Simulation summary

When interstitial Ru in InAl3P4 in P-43m (an ordered alloy) is calculated with HSE06 hybrid DFT, the nearest-neighbour distance dNN of Ru (neighbour: Al), charge +2 is 2.55 Å, the nearest-neighbour distance dNN of Ru (neighbour: Al), charge +1 is 2.51 Å, the nearest-neighbour distance dNN of Ru (neighbour: Al), charge 0 is 2.47 Å, the nearest-neighbour distance dNN of Ru (neighbour: P), charge -1 is 2.46 Å and the nearest-neighbour distance dNN of Ru (neighbour: P), charge -2 is 2.54 Å.